DFT results

With PBE, we obtain for NbMoCN in P4/mmm, tetragonal a ΔHf of -0.4 eV atom⁻¹.

With MACE-MPA-0 (machine-learned potential), we obtain for NbAl₂SrO₆ in P3̄m1, trigonal a lowest optical phonon frequency at Γ (imaginary shown as negative) of 95.86 1/cm.

Calculations on Zn₂CdTe₃ in P3m1, trigonal (+1% uniaxial strain along [1-100]) with LDA yield a cell volume per atom of 30 Å^3/atom.

With PBE+D3(BJ), we obtain for Ga₅InSe₄S₂ in Cm, monoclinic (+3.6% biaxial strain in the (100) plane, other dimensions held) a mean NN distance of 2.458 Å, a minimum first-shell distance around In of 2.545 Å and a longest In bond length in the first coordination shell of 2.669 Å.